We ran HSE06 hybrid DFT on Zr on Al's site next to a vacancy of N in wurtzite AlN in P63mc (charge +1, spin 1/2, about Cs symmetry, nucleus: Al with 3 N at 1.86 to 1.90 Å, 3.04 Å from the atom with the most spin, mean of 2 alike) (remark: the isotropic part lacks core polarization) and found that its isotropic hyperfine parameter a for ²⁷Al is 10.9 MHz and its b(²⁷Al) = (A∥ − A_iso)/2 is 3.83 MHz. When the C-Cu pair (C_O–Cu_i) in alpha-quartz SiO2 in P3221 (in its lowest form at each charge) is calculated with HSEsol (remark: not checked against measurements), the (0/−) charge transition level above the VBM is 5.26 eV, the ∂(ε(0/-1) − E_VBM)/∂P is 0 meV/GPa and the pressure derivative of the (0/-1) level depth below the conduction-band minimum is 104 meV/GPa.